Computed values

cubic Ba<sub>2</sub>NiNbO<sub>6</sub> (Fm-3m) by PBE+U => average volume per atom 13.7 Å^3/atom
monoclinic In<sub>4</sub>P<sub>2</sub>AsSb (Cm) by GGA-PBEsol => average volume per atom 28.2 Å^3/atom